DFT results

| compound | space group | system | theory | remark | result |
|---|---|---|---|---|---|
| FeCoB₂ | P1, no. 1 | - | PET-OMat-S (machine-learned potential) | - | atomic volume 8 A^3/atom |
| Ba₄Pt₂AuZn | P6̄m2, no. 187 | (112̄0) in-plane biaxial strain of +2.4%, no out-of-plane cell relaxation | r2SCAN+SOC | - | DOS within ~0.2 eV of EF 0.697 states/eV per atom |
| Ca2CrO3Br | P4/nmm | - | r2SCAN+D3(BJ) | not the ground state | mass density 4.084 g/cm^3; mean nearest-neighbor separation 2.173 Å; lattice parameter a 3.831 Å; unit cell dimension c 14.41 Å; ⟨dNN⟩ (Cr site, 5-fold coordination) 1.919 Å |
| CsH | Fm3̄m, no. 225 | fixed RbH cell | DFT-PBEsol | - | theoretical minimum direct energy gap 1.776 eV |